Calculated properties

- Hg₄Sc₇B₁₂ (space group R3̄m): r²SCAN atomic volume 12.7 Å3/atom